Simulation summary

| compound | symmetry | case | theory | remark | result |
|---|---|---|---|---|---|
| oxygen vacancy near the a-Al2O3/a-SiO2 interface | - | 2-coordinated site (all Si) in amorphous SiO2, 3.0 Å away from interface 2 | HSE06 | one site in one model; a metastable level; not converged with the cell's size; this method missed its lab check; includes rebonding | Franck–Condon (vertical) transition level from charge +1 to +2, above Ev of a-Al2O3 0.33 eV; energy gained by relaxing the defect in charge state +2 from the geometry of charge state +1 2.05 eV; configuration coordinate displacement ΔQ for the +2/+1 transition 10.4 amu^½ Å |
| the gas-phase dissociative ionization e⁻ + ZrCl3(OtBu) → ZrCl2(OtBu)⁺ + Cl + 2 e⁻ | - | - | r2SCAN-D4//ωB97X-D3(BJ) | not checked against measurements | 0 K thermochemical limit for the reaction 11.90 eV |
| gas-phase ligand-exchange reaction GaF3 + Al(CH3)2Cl → GaClF2 + Al(CH3)2F | - | - | PW6B95-D3(BJ)//ωB97X-D3(BJ) | not checked against measurements | enthalpy change from reactants to products at 298 K -58.3 kJ mol⁻¹ |
| 4H-SiC | P63mc | vacancy of Si next to interstitial H, 4H polytype, charge 0, spin 3/2, on the hexagonal site of Si, about C3v symmetry, nucleus: Si with 4 C at 1.88 to 1.89 Å, 4.61 Å from the atom with the most spin, mean of 3 alike | HSE06 | a state with opposed spins is lower; not HSE06's ground state; the isotropic part lacks core polarization | ²⁹Si Fermi contact term -1.84 MHz; A_dip(²⁹Si) (A∥ = A_iso + 2A_dip) -0.45 MHz |
| gaseous TaH2F3⁻ | - | doublet, anion of: trifluorodihydridotantalum | ωB97X-D3(BJ) | - | lowest integrated spin density on a single F atom (Hirshfeld partitioning) 0.01; maximum Hirshfeld atomic spin population for F 0.02 |
| N_O in amorphous In-Ga-Zn-O (In:Ga:Zn = 1:1:2) | - | O site originally coordinated by Ga (1.88 Å) and three Zn (2.02, 2.07 and 2.08 Å) | r²SCAN | a learned potential made the glass; not checked against measurements, and a related check on crystals missed; the RPA puts such levels lower in energy; one site in one model; may include the glass's own relaxation; includes a lasting rearrangement of the glass | transition level ε(-/+) measured down from the CBM 1.36 eV |
| bare (001) surface of monoclinic HfO2 | - | B atom (in BCl2; bonded to 2 Cl, and to 2 O of the surface) of reacted BCl3 (split into BCl2 (on Hf and O) and Cl (on Hf)), 0.95 nm⁻² coverage | HSE06 ΔSCF on r2SCAN+rVV10 geometries | not checked against measurements; the surface is metastable, as it has a lower form; other products may be lower | B 1s CLS relative to B coordinated to 3 Cl in an isolated BCl3 molecule -1.58 eV |
| Si0.5Ge0.5 (100) (2x1, H termination, 1 H/dimer atom) | - | reaction Si-H* + Hf(NEtMe)4 → Si-Hf(NEtMe)3* + HNEtMe (ligand exchange on a hydrogen-ended surface), surface cell area 1.22 nm² | r2SCAN+rVV10 | not checked against measurements; a lower path may exist; one random arrangement of the alloy | activation energy with respect to the adsorbed reactant 0.59 eV; ETS − E(separated reactants) -0.27 eV; reverse barrier from the adsorbed products 0.32 eV; overall reaction barrier, maximum energy rise from any state to a subsequent state, including product desorption 0.70 eV |
| amorphous InGaZnO4 (cooled at 270 K/ps) | - | defect-free, quenched sample 7 | r2SCAN ΔSCF | such values missed their lab check; a learned potential made the glass | change in the mean O 1s − In 3d binding energy difference relative to crystalline In2O3 0.06 eV; change in the mean core-level separation Eb(O 1s) − Eb(Ga 2p) compared with the β-Ga2O3 crystal -0.23 eV; change in the mean O 1s − Zn 2p binding energy difference relative to crystalline ZnO -0.35 eV |
| clean Mo(110) | - | Mo(CO)6 adsorbed on a full inhibitor layer of butylamine (bound by BuNH2 → C4H10N* + ½ H2; 5.9 per nm²), less one molecule per cell,, 1.54 nm² surface unit cell | optB88-vdW//r2SCAN+rVV10 | not checked against measurements; it binds more strongly between the inhibitors; its electronic state is in doubt | molecular adsorption energy, E(surface + molecule) − E(surface) − E(molecule) -0.66 eV |
| W(C2H4)F5 adsorbed on W(110) | - | - | rev-vdW-DF2 | a bond is so stretched that an adsorbate may be little more than its pieces | adsorbate net charge from Bader charge analysis -1.92 e; work-function difference between the surface with and without the adsorbate, one adsorbate per 1.14 nm² 0.48 eV; largest harmonic frequency of the adsorbed species 2944 cm^-1 |
| a single Pt adatom on Pt(111) with a quarter monolayer of O | - | - | GGA-PBEsol | not checked against measurements; the adatom is metastable, as it's lower once it enters or rearranges the surface; the added element's arrangement is assumed | adatom migration barrier for hopping in the most favourable direction 0.719 eV |
| Al(CH2CHCH2)(CH3)* dissociation into Al(CH2CHCH2)* and CH3* on the Al/Ir-terminated IrAl(110) surface | - | - | r2SCAN+rVV10//rev-vdW-DF2 | this method puts whole depositions too far uphill | surface reaction energy ΔE, each adsorbate in its own cell 0.52 eV |
| bare, unpassivated (101) surface of the anatase polymorph of TiO2 | - | Cl atom (in Cl3Hf; bonded to Hf, and to Ti of the surface; one of 2 alike) of the adsorbed product of the step HfCl4 → HfCl3* + Cl*, 0.86 nm⁻² coverage | HSE06 ΔSCF on r2SCAN+rVV10 geometries | not checked against measurements; the product may have lower forms | Cl 2p3/2 binding energy shift relative to Cl bonded to Hf in gas-phase HfCl4 -2.34 eV |
| hydroxylated alpha-Al2O3 (0001) carrying 15.3 × 10¹⁴ bridging OH/cm² | - | band of the O-H stretch of weakly hydrogen-bonded OH bonded to two Al (mixed with the O-H stretch of OH bonded to two Al; one mode per cell) at the reacting site after the step O-H* + SiH2Cl2 → O-SiH2Cl* + HCl, 1.4 nm² supercell | rev-vdW-DF2 | such values missed their lab check in r2SCAN+rVV10; the product may have lower forms | wave number (harmonic) 3660 cm^-1 |
| H-passivated Si(100)-2×1 surface made up of H–Si–Si–H dimers | - | gain peak (mostly the antisymmetric C-H stretch of CH3 bonded to C) in the infrared difference spectrum (after less before, reacting groups only, field normal to the surface, 20 cm-1 line width) of the step Si-H* + Si(nPr)(OMe)3 → Si-Si(nPr)(OMe)2* + MeOH, 1.2 nm² supercell | r2SCAN+rVV10 | not checked against measurements; this method's intensities are noisy on Si and Ge, and weak ones by twofold or more; the product may have lower forms | infrared intensity per cell of a single line as high as the gain peak 20 km/mol |